{"compound": "BaCaAl₄Si₄O₁₆", "space_group": "P3̄", "method": "r2SCAN+rVV10", "bulk modulus K [GPa]": 101}